## Si(100)-(2×1) with the dangling bond of every dimer atom saturated by one H, Si atom (in C6H15O3Si; bonded to 3 O, and to Si of the surface) of the adsorbed product of the step Si-H* + Si(OEt)4 → Si-Si(OEt)3* + EtOH, θ = 0.85 nm⁻²
HSE06 ΔSCF on r2SCAN+rVV10 geometries results
remark: its lab check passed, but had no case like this; the product may have lower forms
Si 2p3/2 XPS peak position on a binding-energy scale zeroed at the adsorbate-free surface's vacuum level and calibrated with one measured line: 106.01 eV
binding energy offset of the silicon 2p3/2 photoemission peak from the substrate's own peak: 2.10 eV

## dried amorphous SiO2 substrate with exposed, strained silicon sites and 1.4 × 10¹⁴ free OH groups per cm², surface Si atom (bonded to 5 O; 2.0 Å below the adsorbate-free surface's top heavy atom) beside reacted SiHCl3 (split into Cl3Si (on O) and H (on Si)), θ = 0.69 nm⁻²
PBEsol ΔSCF on r2SCAN+rVV10 geometries results
remark: its lab check passed, but had no case like this; one small patch, and a learned potential made the glass; the surface is metastable, as it has a lower form; other products may be lower
Si 2p3/2 XPS peak position on a binding-energy scale zeroed at the adsorbate-free surface's vacuum level and calibrated with one measured line: 109.29 eV
binding energy offset of the silicon 2p3/2 photoemission peak from the substrate's own peak: 0.72 eV

## bare CoSi2(111) slab whose topmost trilayer is Si–Co–Si, surface Si atom (bonded to 3 Co and 3 Si, and to N of the adsorbate; 0.1 Å below the adsorbate-free surface's top heavy atom) beside intact adsorbed MeNH2, θ = 0.91 nm⁻²
PBEsol ΔSCF on r2SCAN+rVV10 geometries results
remark: its lab check passed, but had no case like this
Fermi-referenced Si 2p3/2 XPS binding energy calibrated to a single measured peak: 99.66 eV
binding energy offset of the silicon 2p3/2 photoemission peak from the substrate's own peak: 0.08 eV

## TiN(100) (clean surface), Si atom (bonded to 4 H, and to N of the surface) of intact adsorbed SiH4, θ = 0.86 nm⁻²
PBEsol ΔSCF on r2SCAN+rVV10 geometries results
remark: its lab check passed, but had no case like this
Fermi-referenced Si 2p3/2 XPS binding energy calibrated to a single measured peak: 101.28 eV

## bare NiSi(010), in the setting Pnma, whose b is the shortest axis, surface Si atom (bonded to 4 Ni and Si, and to Zn of the adsorbate; 0.2 Å above the adsorbate-free surface's top heavy atom; one of 2 alike) beside reacted ZnEt2 (split into C2H5Zn (on Ni and Si) and C2H5 (on Si)), coverage 0.44 per nm²
r2SCAN ΔSCF on r2SCAN+rVV10 geometries results
remark: its lab check passed, but had no case like this; the thin slab distorts; the surface is metastable, as it has a lower form; other products may be lower
Fermi-referenced Si 2p3/2 XPS binding energy calibrated to a single measured peak: 98.84 eV
binding energy offset of the silicon 2p3/2 photoemission peak from the substrate's own peak: -0.73 eV
Si 2p3/2 core-level shift excluding final-state screening, relative to the same line of the substrate: -0.54 eV
Si 2p3/2 final-state shift vs. the substrate line: -0.19 eV

## bare β-Si3N4(0001), surface Si atom (bonded to 3 N, and to O of the adsorbate; 0.6 Å below the adsorbate-free surface's top heavy atom) beside adsorbed atomic O, coverage 0.67 per nm²
PBEsol ΔSCF on r2SCAN+rVV10 geometries results
remark: its lab check passed, but had no case like this; the surface is metastable, as it has a lower form; a bond of the surface opens
Si 2p3/2 XPS peak position on a binding-energy scale zeroed at the adsorbate-free surface's vacuum level and calibrated with one measured line: 108.05 eV
binding energy offset of the silicon 2p3/2 photoemission peak from the substrate's own peak: 1.32 eV

## bare monoclinic-phase ZrO2 (-111) substrate, Si atom (bonded to N and 3 C; one of 2 alike) of intact adsorbed SiMe3(NHSiMe3), θ = 0.75 nm⁻²
PBEsol ΔSCF on r2SCAN+rVV10 geometries results
remark: its lab check passed, but had no case like this; at best metastable, as a reacted form is lower
Si 2p3/2 XPS peak position on a binding-energy scale zeroed at the adsorbate-free surface's vacuum level and calibrated with one measured line: 105.97 eV

## Si0.5Ge0.5(100)-(2×1), with one H on each dimer atom, surface Si atom (bonded to Si and 2 Ge, and to O of the adsorbate; 0.1 Å below the adsorbate-free surface's top heavy atom) beside reacted hexafluoroacetylacetone (enol) (turned into C5H3F6O2 (with H from the slab, on Si)), coverage 0.82 per nm²
r2SCAN ΔSCF on r2SCAN+rVV10 geometries results
remark: its lab check passed, but had no case like this; one random arrangement of the alloy; other products may be lower
Si 2p3/2 XPS peak position on a binding-energy scale zeroed at the adsorbate-free surface's vacuum level and calibrated with one measured line: 104.93 eV
binding energy offset of the silicon 2p3/2 photoemission peak from the substrate's own peak: 0.98 eV
Si 2p3/2 core-level shift excluding final-state screening, relative to the same line of the substrate: 0.67 eV
Si 2p3/2 final-state shift vs. the substrate line: 0.31 eV

## bare Ru(0001), Si atom (in C4H11OSi; bonded to O and 2 C, and to 2 Ru of the surface) of reacted SiMe3(OEt) (split into C4H11OSi (on Ru) and CH3 (on Ru)), coverage 0.99 per nm²
PBEsol ΔSCF on r2SCAN+rVV10 geometries results
remark: its lab check passed, but had no case like this; other products may be lower
Fermi-referenced Si 2p3/2 XPS binding energy calibrated to a single measured peak: 99.90 eV

## pristine tungsten (110) substrate, Si atom (in C5H15N2Si; bonded to 2 N and C, and to 2 W of the surface) of reacted SiMe2(NMe2)2 (split into C5H15N2Si (on W) and CH3 (on W)), θ = 0.88 nm⁻²
PBEsol ΔSCF on r2SCAN+rVV10 geometries results
remark: its lab check passed, but had no case like this; other products may be lower
Fermi-referenced Si 2p3/2 XPS binding energy calibrated to a single measured peak: 100.24 eV

## Mo(110), with half a layer of O in threefold hollows (2×1), Si atom (bonded to 3 H and N; Si-N 1.75 Å) of intact adsorbed trisilylamine, coverage 0.89 per nm²
r2SCAN ΔSCF on r2SCAN+rVV10 geometries results
remark: its lab check passed, but had no case like this; at best metastable, as a reacted form is lower
Fermi-referenced Si 2p3/2 XPS binding energy calibrated to a single measured peak: 101.29 eV

## TiSi2(001) (Strukturbericht C54, clean surface), surface Si atom (bonded to 2 Si and 4 Ti, and to C of the adsorbate; 0.1 Å above the adsorbate-free surface's top heavy atom; one of 2 alike) beside intact adsorbed hexafluorobutadiene, θ = 0.64 nm⁻²
RPBE ΔSCF on r2SCAN+rVV10 geometries results
remark: its lab check passed, but had no case like this; the thin slab distorts; the surface is metastable, as it has a lower form; at best metastable, as a reacted form is lower
Fermi-referenced Si 2p3/2 XPS binding energy calibrated to a single measured peak: 99.51 eV
binding energy offset of the silicon 2p3/2 photoemission peak from the substrate's own peak: 0.43 eV

## amorphous InGaZnO4 with a surface OH density of 6.9 nm⁻², Si atom (bonded to 3 H and N; one of 2 alike) of intact adsorbed trisilylamine, θ = 0.86 nm⁻²
r2SCAN ΔSCF on r2SCAN+rVV10 geometries results
remark: its lab check passed, but had no case like this; one small patch, and a learned potential made the glass; the surface is metastable, as it has a lower form; at best metastable, as a reacted form is lower
Si 2p3/2 XPS peak position on a binding-energy scale zeroed at the adsorbate-free surface's vacuum level and calibrated with one measured line: 105.87 eV

## AlN(10-10) (clean surface), Si atom (in ClH2Si; bonded to 2 H and Cl, and to N of the surface) of reacted SiH2Cl2 (split into ClH2Si (on Al and N) and Cl (on Al)), θ = 1.08 nm⁻²
r2SCAN ΔSCF on r2SCAN+rVV10 geometries results
remark: its lab check passed, but had no case like this; other products may be lower
Si 2p3/2 XPS peak position on a binding-energy scale zeroed at the adsorbate-free surface's vacuum level and calibrated with one measured line: 106.80 eV

## bare Cu(111), Si atom (in ClH2Si; bonded to 2 H and Cl, and to 3 Cu of the surface) of the adsorbed product of the step SiH2Cl2 → SiH2Cl* + Cl*, coverage 1.14 per nm²
r2SCAN ΔSCF on r2SCAN+rVV10 geometries results
remark: its lab check passed, but had no case like this; the product may have lower forms
Fermi-referenced Si 2p3/2 XPS binding energy calibrated to a single measured peak: 100.26 eV

## MgO(100) (clean surface), Si atom (bonded to N and 3 C) of intact adsorbed SiMe3(NMe2), θ = 0.71 nm⁻²
HSE06 ΔSCF on r2SCAN+rVV10 geometries results
remark: its lab check passed, but had no case like this
Si 2p3/2 XPS peak position on a binding-energy scale zeroed at the adsorbate-free surface's vacuum level and calibrated with one measured line: 105.75 eV